amorphous In-Ga-Zn oxide (In:Ga:Zn = 3:1:2), Zn atom (bonded to 4 O; 3.04 Å from the defect) at interstitial H (charge -1; as a hydroxyl; nearest metals Zn at 2.4 Å, Zn at 2.4 Å, Zn at 2.5 Å, In at 2.8 Å and In at 2.9 Å) | LAK on r2SCAN geometries (remark: such values missed their lab check; a learned potential made the glass; metals trap two of the electrons, and in HSE06 such forms are almost never as stable as charge +1; the sign means little, as η is near 1) | quadrupole coupling C_Q of ⁶⁷Zn -15.4 MHz
dehydrated amorphous SiO2 with strained, exposed Si sites and 1.4 free OH/nm², F atom (in F5W; bonded to W; one of 5 alike) of reacted WF6 (split into F5W (on O) and F (on Si)), coverage 0.69 per nm² | PBEsol ΔSCF on r2SCAN+rVV10 geometries (remark: its lab check passed, but had no case like this; one small patch, and a learned potential made the glass; the surface is metastable, as it has a lower form; other products may be lower; less sure, as electrons probably drifted into a level that the hole pulls down) | core-level F 1s binding energy (from the vacuum level of the adsorbate-free surface, calibrated to one measured line) 691.95 eV
the reactant complex of the gas-phase oxidative addition Mo(CH2CHCH2)Cp(CO) + NH3 → MoH(CH2CHCH2)(NH2)Cp(CO), singlet | ωB97X-D3(BJ) | N-H distance (bond that the reaction breaks) 1.01 Å | N-H Mayer bond order (bond that the reaction breaks) 0.97 | Mo-N distance (bond that the reaction forms) 2.28 Å | Mo-N Mayer bond order (bond that the reaction forms) 0.39 | Mo-H distance (bond that the reaction forms) 2.78 Å | Mo-H Mayer bond order (bond that the reaction forms) 0.00
clean Ru(0001) surface, reaction Hf(NMe2)4 → C8H23HfN4* + H* (by C-H scission; Hf(NMe2)4 = tetrakis(dimethylamido)hafnium) at a full inhibitor layer of methoxytrimethylsilane (bound by SiMe3(OMe) → SiC4H11O* + ½ H2; 2.5 per nm²), less one molecule per cell,, 1.57 nm² cell | rev-vdW-DF2//r2SCAN+rVV10 (remark: not checked against measurements; a higher saddle may lie on the way; an unconfirmed saddle; the inhibitors move aside, over an unknown barrier) | transition-state energy (relative to the separated reactants) -0.66 eV | activation barrier (from the adsorbed state) 0.27 eV | shift of the transition-state energy by the inhibitor (inhibited less uninhibited surface, each at its best site) 2.17 eV
monoclinic gallium oxide, silver-for-gallium substitution (AgGa), on the Ga site with 6 O neighbours at a mean 2.00 Å, net spin 2 μB at charge 0 and 1 μB at charge -1 | DFT (r2SCAN) (remark: this method missed its lab check) | transition level above valence band (0/-1) 1.74 eV | transition level below conduction band (0/-1) 1.28 eV
interstitial B at the Σ9 (114)[1-10] symmetric tilt grain boundary in bcc W, one B atom per 0.21 nm² of boundary, pulled along its normal at 0 K with the lateral lattice held, 34-site bicrystal 4.5 Å across at its narrowest with boundaries 13 Å apart, strain counted from the clean bicrystal's length, tension positive | RPBE (remark: not fully relaxed) | normal stress (at 21.75% strain) 29.6 GPa | normal stress (at 22.5% strain) 28.9 GPa | normal stress (at 24% strain) 28.6 GPa
amorphous Si3N4 with surface densities of 4.3 NH2 and 4.3 NH per nm², full inhibitor layer of CF3COOH (bound by CF3COOH + NH2* → C2O2F3* + NH3), 1.16 nm² cell, 3.4 molecules per nm² | r2SCAN+rVV10 (remark: one patch of a glass that a learned potential made; the slab has a lower form) | diameter of the widest opening once the most weakly held molecule is removed 5.1 Å | fraction of the surface covered by the molecules' van der Waals spheres 0.69 | diameter of the widest opening 2.9 Å | mean height of the molecules' top atoms above the surface 3.2 Å
Co/Si-terminated CoSi2(110) with an adlayer of N atoms, 1.21 nm² cell | RPBE//rev-vdW-DF2 (remark: not checked against measurements; lies above a mixture of thinner and denser layers in rev-vdW-DF2) | mean formation energy per adsorbate (2.5 per nm², against N2(g)) 0.08 eV